First-principles data

- PbCeSi2O8 (I-4m2): r²SCAN net magnetic moment 0.00 μB per atom
- andalusite (Al2SiO5): r²SCAN formation energy -3.21 eV per atom [measured: formation enthalpy -2591.9 kJ/mol (andalusite, 298 K, calorimetry)]
- HoGa2 (Imma): HSE (remark: 4f moments left out) net magnetic moment 0.00 μB per atom
- BaAl2ZrO6(001) surface (C2/c): the study of adsorption in HSE06 (starting from r2SCAN's structures) adsorption energy of F by HSE06 2.44 eV
- Mg5Zn21Ga2Se28 (Cm): r2SCANh calculated band gap 1.66 eV
- chalcopyrite ZnSiP2(110) surface (I-42d): r2SCAN+rVV10 surface energy 1.12 J/m²
- Sc2NiGe6 (C2/m): r²SCAN density 6.19 g/cm³, cohesive energy 4.48 eV/atom, states at Fermi level 0.23 per eV per atom
- Cd4Ta3SbO14 (R-3m): r²SCAN volume 12.7 Å³ per atom
- Li2LaGeN3 (C2/m): HSE calculated band gap 2.79 eV
- Tl2Ba5Mn5(SO4)12 (P1): r2SCAN+U bulk modulus 36 GPa
- Se3O4 (P3_121): r²SCAN density 3.59 g/cm³, energy above competing phases 83 meV/atom, cohesive energy 3.23 eV/atom
- BaTa2Se4 (Pbcn): r2SCAN+rVV10 net magnetic moment 0.00 μB per atom